We ran MACE-MPA-0 (machine-learned potential) on tetragonal Sr3AsClBr2 in P4/mmm, no. 123 (ε_biax = -0.5% in the (001) plane) and found that its strain energy E_s is 0.465 meV/atom and its mean in-plane normal stress in the tension-positive convention is -0.434 GPa.
When B19 MoPt (+1% [100] uniaxial strain, lateral dimensions fixed) is calculated with PET-MAD-S 1.6 (machine-learned potential), the strain energy E_s is 2.410 meV/atom and the uniaxial stress (tension positive) is 5.061 GPa.
We ran PET-MAD-S 1.6 (machine-learned potential) on tetragonal MgSc2Ge2 in P4/mbm, no. 127 (shear strain of +0.75% between the [001] and [110] directions) and found that its strain energy E_s is 0.240 meV/atom and its shear stress component is 0.526 GPa.
We ran SevenNet-l3i5 (machine-learned potential) on hexagonal HfN (hafnium(III) nitride) in P-62m, no. 189 ((0001) biaxial strain, ε_∥ = +3%, ε_⊥ = 0) and found that its strain energy E_s is 37.22 meV/atom and its mean in-plane normal stress in the tension-positive convention is 14.42 GPa.
When tetragonal Cr3FeCo4 in I4/mmm, no. 139 ((001) biaxial strain, ε_∥ = +3%, ε_⊥ = 0) is calculated with PET-OMat-S (machine-learned potential), the strain energy E_s is 22.37 meV/atom and the mean in-plane normal stress in the tension-positive convention is 10.53 GPa.
When ScRh4In3 in R-3m (+6.75% shear strain between [1-100] and [0001]) is calculated with PET-OMat-S (machine-learned potential), the strain energy E_s is 12.65 meV/atom and the shear stress component is 3.765 GPa.
We ran DFT-LDA on monoclinic NaTiSe4 in P21/c, no. 14 (ε_biax = +3% in the (010) plane) and found that its strain energy E_s is 8.002 meV/atom and its mean in-plane normal stress in the tension-positive convention is 1.814 GPa.
We ran PET-OMat-S+D3(BJ) (machine-learned potential) on tetragonal AlGeTaO6 in P42nm, no. 102 (uniaxial [001] strain of +2%) and found that its strain energy E_s is 4.731 meV/atom and its uniaxial stress (tension positive) is 7.316 GPa.
When rhombohedral Cd5Zn2Se3Te4 in R3m, no. 160 (shear strain of +2.25% between the [1-100] and [11-20] directions) is calculated with r2SCAN meta-GGA, the strain energy E_s is 0.944 meV/atom and the shear stress component is 0.440 GPa.
We ran PET-OMat-S (machine-learned potential) on orthorhombic Nb16CuPt in Cmmm, no. 65 ((010) biaxial strain, ε_∥ = +2.4%, ε_⊥ = 0) and found that its strain energy E_s is 21.81 meV/atom and its mean in-plane normal stress in the tension-positive convention is 7.783 GPa.
When PdSn4 in Ccce (+1% uniaxial strain along [100]) is calculated with r2SCAN meta-GGA, the strain energy E_s is 0.740 meV/atom and the uniaxial stress (tension positive) is 0.867 GPa.
When CaAg6Ge2 in P4/mmm (-2% biaxial strain in the (001) plane) is calculated with DFT (PBEsol) (remark: doubtful), the strain energy E_s is 4.169 meV/atom.
When Ba2NiPtRu2Ge4 in P-4m2 (+0.75% biaxial strain in the (001) plane) is calculated with r2SCAN meta-GGA (remark: doubtful), the strain energy E_s is 1.072 meV/atom.
We ran r2SCAN meta-GGA on cubic Ca8Co in Fm-3m, no. 225 (uniaxial [110] strain of +1.5%) and found that its strain energy E_s is 0.798 meV/atom and its uniaxial stress (tension positive) is 0.410 GPa.
When Al5PSb4 in R3m (+1.5% biaxial strain in the (0001) plane, other dimensions held) is calculated with DFT (PBEsol), the strain energy E_s is 5.058 meV/atom and the mean in-plane normal stress in the tension-positive convention is 1.949 GPa.
We ran rigid-ion Morse (force field) on triclinic SrCaTi4O10 in P1, no. 1 ((100) biaxial strain, ε_∥ = -3%, ε_⊥ = 0) and found that its strain energy E_s is 22.87 meV/atom and its mean in-plane normal stress in the tension-positive convention is -9.926 GPa.